Computed values

When the etch step (*N)2(*NH)Hf(NH2) + HF(g) → (*N)2(*NH)HfF + NH3(g) (HF replacing NH2; Hf in place of the reacting Si atom; the site also has a dative bond to *NH) on NH₂/NH-terminated β-Si₃N₄(0001) (6.0 NH₂/nm², 6.0 NH/nm²) (1.50 nm² supercell) is calculated with r2SCAN+rVV10 (remark: the saddle covers only a later part of the step; the saddle may be that of another motion; charges from the smooth valence density), the Bader charge on the reacting Hf in the TS is 2.46 e, the Bader charge on the reacting N in the TS is -1.32 e, the Bader charge on the reacting F in the TS is -0.77 e and the Bader charge on the reacting H in the TS is 0.48 e.

When the ligand transfer F* + HBr → Br* + HF, which hands Br to a top Hf atom (originally bonded to 5 F and 3 O) on fluorinated m-HfO₂(1̄11) with 18.3 F/nm² (surface unit cell of 1.31 nm²) is calculated with r2SCAN+rVV10 (remark: the saddle covers only part of the step; the starting site has a lower form; the surface is metastable, as it has a lower form), the Bader charge on the reacting Hf atom in the transition state is 2.71 e, the Bader charge on the reacting F atom in the transition state is -0.76 e, the Bader charge on the reacting H atom in the transition state is 0.77 e and the Bader charge on the reacting Br atom in the transition state is -0.55 e.